Calculated properties

| Formula | Space group | System | Method | Remark | Result |
|---|---|---|---|---|---|
| CaMn2C2 | Fddd | - | r2SCAN + spin-orbit coupling | - | μ_orb of Mn (spins ∥ b) 0.003 μB; manganese orbital moment m_orb for S ∥ a 0.006 μB |
| MnCoIr6 | P4/mmm | - | r2SCAN | - | electric field gradient Vzz at Co -0.31 ×10²¹ V/m² |
| YIr₂In₅ | No. 71 | Mössbauer signal from 193Ir nuclei | r2SCAN | - | Mössbauer quadrupole splitting of iridium 2.75 mm/s; electric field gradient Vzz at Ir 17.5 ×10²¹ V/m²; ηQ(Ir) 0.33 |
| film of Pm3̄m HfRu (111) on Fm3̄m HfB₁₂ (111) | - | - | r2SCAN+rVV10 | - | work of separation W_sep 4.95 J/m^2; contact potential difference -1.34 eV |
| Sc₂IrGe₃ | No. 8 | - | r2SCAN | - | electric field gradient Vzz at Ir -8.96 ×10²¹ V/m²; ηQ(Ir) 0.16; magnitude of the Ir quadrupole coupling constant 177 MHz; highest nuclear quadrupole resonance frequency of iridium 88.8 MHz |
| Y₃Rh₉Sn₃Si₂ | No. 189 | - | r2SCAN + spin-orbit coupling | The undoped crystal's own electrons and holes change the coefficient by 10 μV/K or more up to 10²¹ per cm³ at 300 K, up to 10²¹ at 600 K and up to 10²¹ at 900 K, and the second set's often at heavier doping and lower temperature too. Those values, of which some even have their sign reversed, hang on the overlap, and on giving electrons and holes the same relaxation time. HSE06 gives these bands no gap | thermoelectric power of the undoped crystal at 300 K with density-of-states scattering 18 μV/K |
| YAG (Y₃Al₅O₁₂) | - | Cr on the Al site (Cr_Al), Wyck. 16a, frac. coords. 0 0 0 | r2SCAN with HSE06 band edges | this method failed its lab check on such levels | (3+/2+) CTL above the VBM 0.07 eV |
| Ni8RuPt2 | P-1 | - | r2SCAN + spin-orbit coupling | - | orbital magnetic moment of ruthenium with spins along [−0.40 1 0.16] 0.051 μB; orbital magnetic moment of platinum with spins along [−0.40 1 0.16] 0.113 μB; orbital magnetic moment of ruthenium with spins along [1 0.48 0.27] 0.047 μB; orbital magnetic moment of platinum with spins along [1 0.48 0.27] 0.111 μB |